Simulation summary

Ca₂LaGaS₅ (space group Pnma, No. 62) by DFT (r2SCAN) -> formation energy from the elements -1.96 eV atom⁻¹
Mn₂Sc₂S₅ (space group P4̄m2, No. 115) by r²SCAN+rVV10 -> formation energy from the elements -1.71 eV atom⁻¹
Cd₂Sc₂O₅ (space group Pbam, No. 55) by r²SCAN+rVV10 -> formation energy from the elements -2.70 eV atom⁻¹
BaY2Mg2C3 (space group P-1) by DFT (r2SCAN) -> formation energy from the elements -0.27 eV atom⁻¹